Computed values

LDA predicts that Hf3Ti2In [Cmmm] has a cell volume per atom of 19.0 Å^3/atom.
MACE-MPA-0 (machine-learned potential) gives CaZn3Te4 [Pm, No. 6] a cell volume per atom of 33.3 Å^3/atom.
PBEsol predicts that In4SnO8 [C2/m, No. 12] (-2.4% [001] uniaxial strain) has a cell volume per atom of 14.4 Å^3/atom.
r2SCAN predicts that Au3NbSe2Te2 [Cmm2, No. 35] (remark: doubtful: two programs disagree under PBEsol) has a cell volume per atom of 29.3 Å^3/atom.